[HSE06 ΔSCF on r²SCAN+rVV10 geometries] Cl/Si(100)-(2×1) (1 ML, one Cl per dimer atom), N atom (bonded to 2 H and C, and to Si of the surface; donating an H bond to Cl) of intact adsorbed BuNH2, areal coverage of 0.85 per square nanometer: N 1s XPS peak position on a binding-energy scale zeroed at the adsorbate-free surface's vacuum level and calibrated with one measured line = 406.30 eV
[hybrid DFT (HSE06)] monoclinic P21/c Hf₀.₅Zr₀.₅O₂ with 12.5% cation-site Bi doping and 3.12% of O sites vacant for charge compensation, no applied stress, one SQS realization with cell contents Hf₁₄Zr₁₄Bi₄O₆₂ (remark: not checked against measurements): calculated E_gap (counting any defect levels) = 3.71 eV
[DFT (r2SCAN)] rhodium aluminide (RhAl) [Pm3̄m, no. 221], suspended 1.84 nm diameter [100]-oriented nanowire, wire stoichiometry Al₃₀Rh₃₀, 60 atoms in the 1D unit cell (remark: this method missed its lab check on elements' work functions): workfunction ϕ = 4.18 eV
[r²SCAN+rVV10] SiH4 adsorbed on hydroxylated α-Al2O3(0001), with 5.1 terminal OH and 5.1 bridging OH per nm², coverage 0.73 per nm², intact (remark: not checked against measurements): adsorption energy, defined as E(adsorbate/surface) − E(surface) − E(free adsorbate) = -0.29 eV
[PBE0-D3(BJ)//ωB97X-D3(BJ)] gas-phase electron-impact dissociative ionization Co(O)H₂ + e⁻ → O⁺ + CoH₂ + 2e⁻ (remark: not checked against measurements; the double hybrid and the other functionals disagree; a species has a lower, rearranged form; the neutral has a lower form): minimum energy thermochemically required for the reaction at 0 K = 16.58 eV
[transition-state theory on r²SCAN+rVV10] amorphous Ta2O5 with 4.7 OH per nm², reaction O-[C4H12NSi]* + Ru(EtCp)2 → O-Ru(EtCp)* + [C4H12NSi]EtCp (Ru(EtCp)2 = bis(ethylcyclopentadienyl)ruthenium) at a full inhibitor layer of bis(dimethylamino)dimethylsilane (bound by SiMe2(NMe2)2 + H* → SiC4H12N* + C2H7N; 3.1 per nm²), less one molecule per cell,, 1.27 nm² cell, gas at 10 Pa (remark: not checked against measurements; from a constrained structure, not a true saddle; one patch of a glass that a learned potential made; the final products' energy is unknown; the slab has a lower form; with estimated vibrations): log10(r_net / s⁻¹) per site at 150 °C, competing reactions neglected = -53.3, log10(r_net / s⁻¹) per site at 250 °C, competing reactions neglected = -43.6, log10(r_net / s⁻¹) per site at 350 °C, competing reactions neglected = -37.0
[rev-vdW-DF2//r²SCAN+rVV10] amorphous Si3N4 with 4.3 NH2 and 4.3 NH per nm², reaction N-[C3H7Cl2Si]* + MoO2Cl2 → N-MoOCl2(O[C3H7Cl2Si])* at a full inhibitor layer of trichloro(propyl)silane (bound by Si(nPr)Cl3 + H* → SiC3H7Cl2* + HCl; 2.6 per nm²), 1.16 nm² cell (remark: not checked against measurements; its edge-sharing tetrahedra may be unusually reactive; one patch of a glass that a learned potential made; the slab has a lower form): ΔE_rxn (separated reactants → adsorbed products) = -0.06 eV
[LAK on r²SCAN geometries] amorphous phase of InGaZnO₄ (270 K/ps quench), In atom (bonded to 5 O at 2.07 to 2.31 Å), pristine structure from quench run 8 (remark: such values missed their lab check, which had only other elements; a learned potential made the glass): ¹¹⁵In quadrupolar coupling constant C_Q = 187 MHz
[ωB97M-V with measured sublimation enthalpies and rev-vdW-DF2's formation energy of the solid] the reaction Ni(acac)2(g) + 2 SiH3N(CH3)2(g) → NiSi2(s) + 2 CH3C(O)CHCCH2(g) + 2 CH3NCH2(g) + 3 H2(g) + 2 H2O(g), acac: acetylacetonate (remark: this method missed its lab check): ΔH_298K for the reaction = 4.41 eV
[r²SCAN + T-matrix and Boltzmann transport] wurtzite zinc oxide, Er replacing Zn, q = +1, defect density 1×10²⁰ cm⁻³, without phonon-carrier scattering (remark: this method missed its lab check on dopants that give free carriers): average mass-only phonon-defect scattering rate at 1.5 THz = 4.8 ns⁻¹, average mass-only phonon-defect scattering rate at 2 THz = 37 ns⁻¹, average mass-only phonon-defect scattering rate at 3 THz = 29 ns⁻¹, average mass-only phonon-defect scattering rate at 4 THz = 24 ns⁻¹
[rev-vdW-DF2] SiHOC(CH₃)(CHC(CH₃)(O))(ad) on the (011) face of IrSi ending in a layer of Si (b axis shortest, c axis longest): sum of net atomic Bader charges over the adsorbate = -0.57 e, Δφ on adsorption at 1.57 nm² per adsorbate = -0.12 eV, wavenumber of the stiffest harmonic adsorbate mode = 3063 cm⁻¹
[PBE0-D3(BJ)//ωB97X-D3(BJ)] the gas-phase ion-pair formation e⁻ + thiophene → C4H3S⁺ (SMILES [c]1ccsc1) + H⁻ + e⁻ (remark: not checked against measurements; a ground state's spin is unsure): minimum energy thermochemically required for the reaction at 0 K = 12.97 eV
[LAK on r²SCAN geometries] amorphous In-Ga-Zn oxide (In:Ga:Zn = 1:1:2), O atom (bonded to 1 In and 2 Zn at 1.92 to 2.02 Å), defect-free, quenched sample 5 (remark: such values missed their lab check; a learned potential made the glass): nuclear quadrupole coupling constant C_Q of ¹⁷O = 3.67 MHz
[B2GP-PLYP-D3(BJ)//ωB97X-D3(BJ)] gas-phase dissociative ionization e⁻ + Si(iBu)Cl3 → SiCl3⁺ + iBu + 2 e⁻ (remark: not checked against measurements): minimum energy thermochemically required for the reaction at 0 K = 11.68 eV
[r²SCAN+rVV10//rev-vdW-DF2] reaction CuI* + Al* → AlI* + Cu* on Cu(111) (remark: this method puts whole depositions too far uphill): reaction energy for separately adsorbed reactants and products = -0.10 eV
[rev-vdW-DF2] reaction AlCpCl* → Al(Cp)* + Cl* on Al/Ni-terminated NiAl(110) (remark: this method puts whole depositions too far uphill): reaction energy for separately adsorbed reactants and products = 0.04 eV